DFT results

formula & space group & method & result \\
\hline
In1 La2 Te1 & Pmmm & r2SCAN+rVV10 & imaginary part of the dielectric constant due to interband transitions at 0.5 eV 37; imaginary part of the dielectric constant due to interband transitions at 0.75 eV 29; imaginary part of the dielectric constant due to interband transitions at 1 eV 18; imaginary part of the dielectric constant due to interband transitions at 1.25 eV 12; imaginary part of the dielectric constant due to interband transitions at 1.5 eV 11; imaginary part of the dielectric constant due to interband transitions at 2 eV 9.2 \\
Au3 Bi2 Sn1 & Cmcm & r2SCAN+rVV10 & imaginary part of the dielectric constant due to interband transitions at 0.5 eV 132; imaginary part of the dielectric constant due to interband transitions at 0.75 eV 66; imaginary part of the dielectric constant due to interband transitions at 1 eV 38; imaginary part of the dielectric constant due to interband transitions at 1.25 eV 25; imaginary part of the dielectric constant due to interband transitions at 1.5 eV 19; imaginary part of the dielectric constant due to interband transitions at 2 eV 17 \\
Ca2 Pd5 Zn4 & Fmmm & DFT (r2SCAN) & imaginary part of the dielectric constant due to interband transitions at 0.5 eV 61; imaginary part of the dielectric constant due to interband transitions at 0.75 eV 36; imaginary part of the dielectric constant due to interband transitions at 1 eV 32; imaginary part of the dielectric constant due to interband transitions at 1.25 eV 28; imaginary part of the dielectric constant due to interband transitions at 1.5 eV 19; imaginary part of the dielectric constant due to interband transitions at 2 eV 15 \\
Ag2 Au3 Sn2 & P-1 & DFT (r2SCAN) & imaginary part of the dielectric constant due to interband transitions at 0.5 eV 53; imaginary part of the dielectric constant due to interband transitions at 0.75 eV 53; imaginary part of the dielectric constant due to interband transitions at 1 eV 43; imaginary part of the dielectric constant due to interband transitions at 1.25 eV 33; imaginary part of the dielectric constant due to interband transitions at 1.5 eV 29; imaginary part of the dielectric constant due to interband transitions at 2 eV 22 \\
La3Cu2Au3 & Cmcm & DFT (r2SCAN) & imaginary part of the dielectric constant due to interband transitions at 3 eV 8.9; imaginary part of the dielectric constant due to interband transitions at 5 eV 6.4 \\
CuRhIrS4 & Imma & DFT (r2SCAN) & imaginary part of the dielectric constant due to interband transitions at 3 eV 10; imaginary part of the dielectric constant due to interband transitions at 5 eV 5.8 \\
In2 La8 Pd1 & Immm & DFT (r2SCAN) & imaginary part of the dielectric constant due to interband transitions at 0.5 eV 90; imaginary part of the dielectric constant due to interband transitions at 0.75 eV 53; imaginary part of the dielectric constant due to interband transitions at 1 eV 44; imaginary part of the dielectric constant due to interband transitions at 1.25 eV 39; imaginary part of the dielectric constant due to interband transitions at 1.5 eV 31; imaginary part of the dielectric constant due to interband transitions at 2 eV 21 \\
Ag1 Ca2 N1 Zn1 & P2_1/m & DFT (r2SCAN) & imaginary part of the dielectric constant due to interband transitions at 3 eV 6.0; imaginary part of the dielectric constant due to interband transitions at 5 eV 4.7 \\
NaCl-type neptunium monophosphide & - & DFT (r2SCAN) & imaginary part of the dielectric constant due to interband transitions at 0.5 eV 20; imaginary part of the dielectric constant due to interband transitions at 0.75 eV 13; imaginary part of the dielectric constant due to interband transitions at 1 eV 10; imaginary part of the dielectric constant due to interband transitions at 1.25 eV 11; imaginary part of the dielectric constant due to interband transitions at 1.5 eV 10; imaginary part of the dielectric constant due to interband transitions at 2 eV 8.2 \\
N4 Sc3 Ti1 & Cmmm & DFT (r2SCAN) & imaginary part of the dielectric constant due to interband transitions at 0.5 eV 1.1; imaginary part of the dielectric constant due to interband transitions at 0.75 eV 0.38; imaginary part of the dielectric constant due to interband transitions at 1 eV 1.8; imaginary part of the dielectric constant due to interband transitions at 1.25 eV 1.1; imaginary part of the dielectric constant due to interband transitions at 1.5 eV 0.74; imaginary part of the dielectric constant due to interband transitions at 2 eV 0.55 \\
Ba5 Ge2 Sn1 & I4/mcm & DFT (r2SCAN) & imaginary part of the dielectric constant due to interband transitions at 0.5 eV 5.3; imaginary part of the dielectric constant due to interband transitions at 0.75 eV 9.1; imaginary part of the dielectric constant due to interband transitions at 1 eV 11; imaginary part of the dielectric constant due to interband transitions at 1.25 eV 12; imaginary part of the dielectric constant due to interband transitions at 1.5 eV 14; imaginary part of the dielectric constant due to interband transitions at 2 eV 14 \\
N2 Ti1 V1 & P4/mmm & DFT (r2SCAN) & imaginary part of the dielectric constant due to interband transitions at 3 eV 5.7; imaginary part of the dielectric constant due to interband transitions at 5 eV 8.3 \\
Ti6BiN & R-3m & DFT (r2SCAN) & imaginary part of the dielectric constant due to interband transitions at 3 eV 11; imaginary part of the dielectric constant due to interband transitions at 5 eV 8.6 \\
Ca1 Rh3 Si7 & R-3c & DFT (r2SCAN) & imaginary part of the dielectric constant due to interband transitions at 3 eV 21; imaginary part of the dielectric constant due to interband transitions at 5 eV 15 \\
Si1 Ta4 Zn1 & I422 & DFT (r2SCAN) & imaginary part of the dielectric constant due to interband transitions at 3 eV 19; imaginary part of the dielectric constant due to interband transitions at 5 eV 9.3 \\
Ba1 Mg2 Ni1 Zn1 & P4/mmm & DFT (r2SCAN) & imaginary part of the dielectric constant due to interband transitions at 3 eV 14; imaginary part of the dielectric constant due to interband transitions at 5 eV 4.4 \\
Co1 Ir7 & Fm-3m & DFT (r2SCAN) & imaginary part of the dielectric constant due to interband transitions at 0.5 eV 138; imaginary part of the dielectric constant due to interband transitions at 0.75 eV 82; imaginary part of the dielectric constant due to interband transitions at 1 eV 56; imaginary part of the dielectric constant due to interband transitions at 1.25 eV 44; imaginary part of the dielectric constant due to interband transitions at 1.5 eV 41; imaginary part of the dielectric constant due to interband transitions at 2 eV 34 \\
Cu2 In1 Te3 & Imm2 & r2SCAN+rVV10 & imaginary part of the dielectric constant due to interband transitions at 3 eV 5.5; imaginary part of the dielectric constant due to interband transitions at 5 eV 10 \\
Cs1 Hg1 Pd2 & R-3m & DFT (r2SCAN) & imaginary part of the dielectric constant due to interband transitions at 0.5 eV 8.6; imaginary part of the dielectric constant due to interband transitions at 0.75 eV 4.2; imaginary part of the dielectric constant due to interband transitions at 1 eV 5.3; imaginary part of the dielectric constant due to interband transitions at 1.25 eV 6.3; imaginary part of the dielectric constant due to interband transitions at 1.5 eV 6.1; imaginary part of the dielectric constant due to interband transitions at 2 eV 6.9 \\
Ir4 Si3 Y2 Zn1 & P-4m2 & DFT (r2SCAN) & imaginary part of the dielectric constant due to interband transitions at 0.5 eV 49; imaginary part of the dielectric constant due to interband transitions at 0.75 eV 31; imaginary part of the dielectric constant due to interband transitions at 1 eV 33; imaginary part of the dielectric constant due to interband transitions at 1.25 eV 18; imaginary part of the dielectric constant due to interband transitions at 1.5 eV 20; imaginary part of the dielectric constant due to interband transitions at 2 eV 21 \\
La4CO3 & Cmmm & DFT (r2SCAN) & imaginary part of the dielectric constant due to interband transitions at 0.5 eV 9.0; imaginary part of the dielectric constant due to interband transitions at 0.75 eV 3.7; imaginary part of the dielectric constant due to interband transitions at 1 eV 1.7; imaginary part of the dielectric constant due to interband transitions at 1.25 eV 1.0; imaginary part of the dielectric constant due to interband transitions at 1.5 eV 2.1; imaginary part of the dielectric constant due to interband transitions at 2 eV 3.9 \\
As1 Te1 Ti1 & Immm & DFT (r2SCAN) & imaginary part of the dielectric constant due to interband transitions at 0.5 eV 26; imaginary part of the dielectric constant due to interband transitions at 0.75 eV 21; imaginary part of the dielectric constant due to interband transitions at 1 eV 30; imaginary part of the dielectric constant due to interband transitions at 1.25 eV 43; imaginary part of the dielectric constant due to interband transitions at 1.5 eV 27; imaginary part of the dielectric constant due to interband transitions at 2 eV 20 \\
Ni5S8 & F-43m & DFT (r2SCAN) & imaginary part of the dielectric constant due to interband transitions at 3 eV 10; imaginary part of the dielectric constant due to interband transitions at 5 eV 4.5 \\
ordered Sc3In0.5Ga0.5 & P4/mmm & DFT (r2SCAN) & imaginary part of the dielectric constant due to interband transitions at 0.5 eV 53; imaginary part of the dielectric constant due to interband transitions at 0.75 eV 35; imaginary part of the dielectric constant due to interband transitions at 1 eV 30; imaginary part of the dielectric constant due to interband transitions at 1.25 eV 31; imaginary part of the dielectric constant due to interband transitions at 1.5 eV 26; imaginary part of the dielectric constant due to interband transitions at 2 eV 16 \\
La1 Sn1 Zn1 & P6_3/mmc & DFT (r2SCAN) & imaginary part of the dielectric constant due to interband transitions at 3 eV 16; imaginary part of the dielectric constant due to interband transitions at 5 eV 9.8 \\
Ca2YRh & Amm2 & r2SCAN+rVV10 & imaginary part of the dielectric constant due to interband transitions at 3 eV 7.0; imaginary part of the dielectric constant due to interband transitions at 5 eV 3.9 \\
Al4 Ga2 La3 & C2/m & DFT (r2SCAN) & imaginary part of the dielectric constant due to interband transitions at 3 eV 13; imaginary part of the dielectric constant due to interband transitions at 5 eV 9.6 \\
CeAuCd & P-62m & DFT (r2SCAN) & imaginary part of the dielectric constant due to interband transitions at 0.5 eV 72; imaginary part of the dielectric constant due to interband transitions at 0.75 eV 39; imaginary part of the dielectric constant due to interband transitions at 1 eV 28; imaginary part of the dielectric constant due to interband transitions at 1.25 eV 22; imaginary part of the dielectric constant due to interband transitions at 1.5 eV 27; imaginary part of the dielectric constant due to interband transitions at 2 eV 16 \\
Ru1 Sc3 & Cmcm & DFT (r2SCAN) & imaginary part of the dielectric constant due to interband transitions at 3 eV 17; imaginary part of the dielectric constant due to interband transitions at 5 eV 6.0 \\
Pd2 Si3 & P6_3/mmc & DFT (r2SCAN) & imaginary part of the dielectric constant due to interband transitions at 0.5 eV 35; imaginary part of the dielectric constant due to interband transitions at 0.75 eV 28; imaginary part of the dielectric constant due to interband transitions at 1 eV 18; imaginary part of the dielectric constant due to interband transitions at 1.25 eV 11; imaginary part of the dielectric constant due to interband transitions at 1.5 eV 8.9; imaginary part of the dielectric constant due to interband transitions at 2 eV 14 \\
Pt4 Y1 & Imma & DFT (r2SCAN) & imaginary part of the dielectric constant due to interband transitions at 3 eV 15; imaginary part of the dielectric constant due to interband transitions at 5 eV 8.1 \\
La5 Ru1 Sn2 & Pbam & DFT (r2SCAN) & imaginary part of the dielectric constant due to interband transitions at 0.5 eV 40; imaginary part of the dielectric constant due to interband transitions at 0.75 eV 25; imaginary part of the dielectric constant due to interband transitions at 1 eV 26; imaginary part of the dielectric constant due to interband transitions at 1.25 eV 22; imaginary part of the dielectric constant due to interband transitions at 1.5 eV 21; imaginary part of the dielectric constant due to interband transitions at 2 eV 18 \\